Computed values

crystal; space group; theory; maximum electromechanical coupling coefficient k_t² [%]; piezoelectric charge coefficient d33 along the direction of its maximum [pC/N]; absolute value of the piezoelectric charge constant d33 along the c axis [pC/N]; piezoelectric coefficient e33 along the direction of its maximum [C/m2]; maximum effective transverse piezoelectric coefficient e31,f [C/m2]; maximum longitudinal piezoelectric voltage coefficient [mV m/N]
CaMgMn2O4; R-3m; a symmetry test for piezoelectricity; 0.0; 0.0; 0.0; 0.00; 0.00; 0.0